a regular Si-O bond near the interface of SiO2 on the polar faces of 4H-SiC (model 4) (1.4 Å into the amorphous SiO2 from interface 1, the Si face, (0001), of 4H-SiC against SiO2, total charge 0, reaction: Si-O + H2O → Si-OH + H-O) was studied in r2SCAN+rVV10 (remark: one path at one site in one model; not checked against measurements), where its activation energy of the forward reaction equals 1.45 eV, its reverse reaction barrier equals 0.63 eV and its energy of the final state relative to the initial state equals 0.81 eV.
Within r2SCAN, a Ge dangling bond (backed by three Ge) near the interface of GeO2 on Ge(001) (1.5 Å into the Ge from interface 2, total charge 0, reaction: Ge-H + H2O → Ge-OH + H2) (remark: one path at one site in one model; not checked against measurements) is found to have an activation energy of the forward reaction of 1.86 eV.
Within r2SCAN, an O vacancy near the interface of SiO2 on Si0.75Ge0.25(001) strained to Si (2.0 Å into the amorphous SiO2 from interface 1, total charge 0, reaction: Si-Si + HF → Si-F + H-Si) (remark: one path at one site in one model; may include a change elsewhere in the stack; not checked against measurements) is found to have an activation energy of the forward reaction of 1.05 eV, a reverse reaction barrier of 2.54 eV and an energy of the final state relative to the initial state of -1.49 eV.
Within r2SCAN, Si dangling bond with two Si and one O back bonds near the Si(001)/SiO2 interface (1.2 Å into the Si from interface 1, total charge +1, reaction: Si-H + H on an anion → bare Si + H2) (remark: one path at one site in one model; the reactants have a lower arrangement; the same calculation in HSE06 missed its lab check) is found to have an activation energy of the forward reaction of 0.76 eV and an energy of the final state relative to the initial state of 0.20 eV.
Within HISS, a gallium dangling bond back-bonded to three nitrogen atoms near the interface of SiO2 on polar Al0.25Ga0.75N faces (0.6 Å into the Al0.25Ga0.75N from interface 1, the metal face, (0001), of Al0.25Ga0.75N against SiO2, total charge 0, reaction: Ga-F + H2O → Ga-OH + HF) (remark: one path at one site in one model; more than one step, with one saddle converged; not checked against measurements) is found to have an activation energy of the forward reaction of 1.41 eV.